Task: estimate the BEEF-vdW against the same mixture result for YB6 [Pm-3m] (compare: mixture).
Answer: BEEF-vdW decomposition energy ΔE<sub>d</sub> (compound minus competing-phase mixture) 42 meV atom⁻¹

Task: estimate the BEEF-vdW against the same mixture result for NiBaNaGe [Cmcm, No. 63] (compare: mixture).
Answer: BEEF-vdW decomposition energy ΔE<sub>d</sub> (compound minus competing-phase mixture) 43 meV atom⁻¹